Calculated properties

With r²SCAN+D3(BJ), we obtain for PdAu2F5 in C2/m a computed VBM–CBM gap of 0.0 eV.

Calculations on TaAu3 in Pm-3m with GGA-PBEsol yield a computed VBM–CBM gap of 0.0 eV.

With v2-sregTM, we obtain for VSn3Se8 in P-3m1 a computed VBM–CBM gap of 0.0 eV.

With GAM, we obtain for Pd2CuSn4 in R-3m a computed VBM–CBM gap of 0.0 eV.

Calculations on NbNiNO in P4/nmm with GGA-PBEsol yield a computed VBM–CBM gap of 0.0 eV.

Calculations on AuH4WNTe4 in I-4 (on the lattice of AgH4WNTe4) with DFT-LDA yield a computed VBM–CBM gap of 0.4 eV.

With DFT-LDA, we obtain for C14H4S12 in P-1 (+2% [010] uniaxial strain) a computed VBM–CBM gap of 1.0 eV.

Calculations on La4CoPdN4 in Cmmm with HSE yield a computed VBM–CBM gap of 0.0 eV.

With GGA-PBEsol, we obtain for Co3Al2 in P4/mmm (+1.5% biaxial strain parallel to (001), zero out-of-plane strain) a computed VBM–CBM gap of 0.0 eV.

Calculations on MoBr4 in C2/m with optPBE-vdW yield a computed VBM–CBM gap of 0.0 eV.

Calculations on SrEuAu4Sn4 in P4mm with LDA+U+SOC yield a computed VBM–CBM gap of 0.0 eV.

Calculations on Pb3Sn2CdTe6 in C2/m (external pressure of 1.5 GPa) with r²SCAN (remark: doubtful: the gap is so narrow that the bands may be crossed or inverted) yield a computed VBM–CBM gap of 0.1 eV.

With r²SCAN, we obtain for HfTiRhAu3 in P4mm a computed VBM–CBM gap of 0.0 eV.

Calculations on HfSn3S7Se in R3m ((0001) in-plane biaxial strain of -2.4%) with M06-2X yield a computed VBM–CBM gap of 3.8 eV.

As measured, unstrained CoGe2 (phase not stated) has a band gap of 0 eV (metallic, no gap). Calculations on cobalt digermanide in C2/m (+3% biaxial strain parallel to (001), zero out-of-plane strain) with HISS yield a computed VBM–CBM gap of 0.0 eV.

Calculations on La2GaAl2Pb in P-6m2 (cell parameters taken from La2GaAl2Ge) with HSEsol yield a computed VBM–CBM gap of 0.0 eV.